First-principles data

When a 2D form of MoSSe (+4.8% in-plane biaxial strain) is calculated with DFT-PBEsol, the mean NN distance is 2.465 Å, the separation of the outermost nuclei along the surface normal is 3.329 Å, the minimum first-shell distance around Mo is 2.422 Å and the maximum distance from Mo to its first-shell neighbors is 2.554 Å.
We ran DFT-PBE on Pb$_{2}$TiSnO$_{6}$ (Pmm2) ((010) biaxial strain, ε$_{∥}$ = +1.5%, ε$_{⊥}$ = 0) and found that its mean NN distance is 2.070 Å, its minimum first-shell distance around O is 1.749 Å and its maximum distance from O to its first-shell neighbors is 2.306 Å.
When TaNb$_{3}$C$_{4}$ (P3m1) (with the lattice vectors of TaNb$_{3}$N$_{4}$) is calculated with DFT-PBE, the mean NN distance is 2.053 Å and the average C-site bond length (4 nearest neighbors) is 2.064 Å.
When a 2D form of ZrSeTe (with the lattice vectors of MoSeTe) is calculated with DFT-PBE, the mean NN distance is 2.738 Å, the separation of the outermost nuclei along the surface normal is 3.917 Å and the average Zr-site bond length (6 nearest neighbors) is 2.793 Å.
We ran DFT (LDA) on Fe3PdPtNi (P3m1) (on the lattice of Fe3CoPtNi) and found that its mean NN distance is 2.341 Å and its average Pd-site bond length (11 nearest neighbors) is 2.514 Å.
We ran DFT-PBEsol on rock salt LiCl (Fm$\bar{3}$m) ((110) biaxial strain, ε$_{∥}$ = +2.4%, ε$_{⊥}$ = 0) and found that its mean NN distance is 2.561 Å, its minimum first-shell distance around Li is 2.561 Å and its maximum distance from Li to its first-shell neighbors is 2.591 Å.
We ran DFT-PBE on HfNi$_{2}$ (Fd$\bar{3}$m) (with the lattice vectors of HfW$_{2}$) and found that its mean NN distance is 2.849 Å and its average Ni-site bond length (6 nearest neighbors) is 2.694 Å.
We ran DFT-PBEsol on HgGeN$_{2}$ (P3m1) (with the lattice vectors of CdGeN$_{2}$) and found that its mean NN distance is 1.928 Å and its average Hg-site bond length (4 nearest neighbors) is 2.214 Å.
When Cd$_{3}$ZnS$_{4}$ (P3m1) ((0001) biaxial strain, ε$_{∥}$ = +2.4%, ε$_{⊥}$ = 0) is calculated with DFT (LDA), the mean NN distance is 2.448 Å, the minimum first-shell distance around S is 2.314 Å and the maximum distance from S to its first-shell neighbors is 2.521 Å.
We ran DFT-PBE on ScYN$_{2}$ (P3m1) (with the lattice vectors of ScInN$_{2}$) and found that its mean NN distance is 2.293 Å and its average Y-site bond length (6 nearest neighbors) is 2.354 Å.
When SrCaTi$_{2}$O$_{6}$ (Cmcm) ((001) biaxial strain, ε$_{∥}$ = +2%, ε$_{⊥}$ = 0) is calculated with DFT-PBE, the mean NN distance is 2.109 Å, the minimum first-shell distance around O is 1.979 Å and the maximum distance from O to its first-shell neighbors is 2.021 Å.
When Zr$_{3}$Si$_{3}$N$_{8}$ (R$\bar{3}$m) (with the lattice vectors of Zr$_{3}$Ge$_{3}$N$_{8}$) is calculated with DFT-PBEsol, the mean NN distance is 2.029 Å and the average Si-site bond length (6 nearest neighbors) is 2.011 Å.